DFT results

DFT-PBEsol predicts that YScAg4 (C2/m) has an electronic density of states near the Fermi level (within about 0.2 eV) of 0.406 states/eV per atom, a G_VRH of 39.34 GPa, an E_Hill of 103.7 GPa, an isotropic Poisson ratio (VRH) of 0.318, a polycrystalline P-wave velocity of 4.264 km s⁻¹ and an isotropic aggregate VS of 2.201 km s⁻¹. PBEsol+SOC predicts that SnGe4C (I-4m2) (-0.75% equibiaxial strain in (001)) (remark: doubtful: the average over energy may be far from the value at the Fermi level itself, and can even change the other way) has an electronic density of states near the Fermi level (within about 0.2 eV) of 0.208 states/eV per atom. DFT (r2SCAN) gives SrMgSb (I4/mmm) (on the lattice of CaMgSb) an electronic density of states near the Fermi level (within about 0.2 eV) of 0.222 states/eV per atom. DFT-PBEsol gives BaSbP (Cmmm) (at 4.5 GPa) (remark: doubtful) an electronic density of states near the Fermi level (within about 0.2 eV) of 0.281 states/eV per atom.